Formula; System; Theory; Remark; Result
SiHN(C(CH3)(NCH(CH3)2))(CH(CH3)2) adsorbed at the NiSi(111) facet with mixed nickel and silicon termination; -; rev-vdW-DF2; the surface itself rearranges; "minimum adsorbate–surface N–Si distance 1.89 Å; minimum adsorbate–surface Si–Ni distance 2.25 Å; shortest bond from adsorbate Si to surface Si 2.33 Å; length of the longest C-C bond within the adsorbed species 1.54 Å; longest C–N bond in the adsorbed species 1.51 Å; internal N-Si bond length of the adsorbate 1.84 Å"
NH2 on bare CoSi2(111) terminated by a Si-Co-Si trilayer; coverage 0.91 per nm², intact; RPBE; -; shortest N-Si bond length between adsorbate and surface 1.80 Å